DFT results

- GaBiTa2O8 in Cm: DFT (PBEsol) (remark: doubtful) electron band mass 2.68 m_e
- Mg4Mo3WN8 in Imm2: MGGAC electron band mass 0.62 m_e
- C3H7PO2 in P-1, at 1 GPa: rVV10 (remark: doubtful) electron band mass 5.56 m_e
- W3MoO12 in Pmm2, -1% biaxial strain in the (010) plane: DFT (r2SCAN) (remark: doubtful) electron band mass 0.27 m_e